{"formula": "trigonal Ga2NP", "sg": "P3m1", "case": "neutral nitrogen vacancy (V_N), 36-atom supercell, referenced to the pure elements", "xc": "PET-MAD-S 1.6 (machine-learned potential)", "formation energy [eV]": 1.97}